Simulation summary

W$_{2}$MoSi$_{6}$ [C222], vanadium-for-Mo substitution, 1-in-4 replacement | r²SCAN | calculated E$_{LUMO}$ − E$_{HOMO}$ 0.000 eV
ScAlCO [R$\bar{3}$m], As-for-C substitution (As$_\text{C}$), 1-in-8 replacement | AM05 | calculated E$_{LUMO}$ − E$_{HOMO}$ 0.000 eV